La4YCu5 (P4/mmm), (110) surface, 7.5 Å film by r2SCAN meta-GGA (remark: doubtful: the cells may differ in a second way, such as a distortion that only some of them made, so their differences needn't come from the stated change) → work function 2.93 eV
Ca2Ni (Cmcm), (001) surface, 11.9 Å film by GGA-PBEsol → work function 2.75 eV
Ag3 Ir1 Y4 (110) surface (P4/mmm), 4.9 Å thick layer by r2SCAN meta-GGA → work function 3.13 eV
Ru1 Sc2 Zn4 (100) surface (P4/nmm), 6.7 Å thick layer by HSE06 hybrid DFT → work function 3.98 eV
Sb2 Te5, neutral missing Sb atom in a sheet, supercell size: 35 atoms by GGA-PBEsol → work function 4.33 eV
Sc3 Zr1 (0001) surface (P63/mmc), 10.1 Å thick layer by r2SCAN+D3(BJ)-ATM → work function 3.72 eV
TiNi8 (I4/mmm), (100) surface, 7.4 Å film by GGA-PBEsol → work function 4.73 eV
C2 Hf2 N1 Zr1 (11-20) surface (P-3m1), 4.9 Å thick layer by HSE06 hybrid DFT → work function 3.39 eV